Calculated properties

formula  symmetry  functional  inverse range of the dielectric screening [Å⁻¹]
SrMg2N2  P-3m1  a fit to the RPA's screening (on r²SCAN's bands)  1.30
BiAsSe3  Pnma  a fit to the RPA's screening (on r²SCAN's bands)  1.18
Zn2TaN3  Cmc2_1  a fit to the RPA's screening (on r²SCAN's bands)  1.39
Sb4Se3S3  P2_1/m  a fit to the RPA's screening (on r²SCAN's bands)  1.20